## LaY2Ir9 [R-3m]
DFT-r2SCAN results
avg. Bader vol. (La): 18.7 Å^3
avg. Bader vol. (Y): 14.1 Å^3
avg. Bader vol. (Ir): 18.6 Å^3

## AuLa4AsS2 [P2/m, monoclinic]
r2SCAN+rVV10 results
imaginary part of the interband dielectric function at 3 eV: 4.9
imaginary part of the interband dielectric function at 5 eV: 6.5

## InNi2CoB [P4/mmm, tetragonal]
DFT-r2SCAN results
avg. Bader charge (Co): 0.03 e
avg. Bader charge (Ni): -0.09 e
avg. Bader charge (In): 0.59 e
avg. Bader charge (B): -0.44 e

## Ga5Er3 [Pnma, orthorhombic]
DFT-r2SCAN results
product of resistivity and electron mean free path along the least favourable axis: 33.5 ×10⁻¹⁶ Ω m²

## Sr5Co2F16 [Ccce]
r2SCAN+U results
main component Vzz of the EFG tensor at Co: 22.2 ×10²¹ V/m²
cobalt electric field gradient (EFG) asymmetry parameter: 0.21
abs(CQ) for Co: 226 MHz
position of the highest-frequency peak in the cobalt NQR spectrum: 48.1 MHz

## AgPdSrSi2 [I-4m2, tetragonal]
DFT-r2SCAN results
lightness (L*): 76
redness (a*): 3
b* value: 14
CIE 1976 a,b chroma: 14

## C13H11Cl2N [P-1, triclinic]
r2SCAN+rVV10 results
me*: 11.00 m₀

## Au4Sb [Imma]
DFT-r2SCAN results
Drude plasma frequency: 5.31 eV
root-mean-square Fermi velocity: 8.38 ×10⁵ m/s
resistivity–mean free path product (ρλ): 15.6 ×10⁻¹⁶ Ω m²
smallest intraband plasma frequency: 4.19 eV
maximum Drude plasma frequency: 5.90 eV
best-axis ρλ: 12.8 ×10⁻¹⁶ Ω m²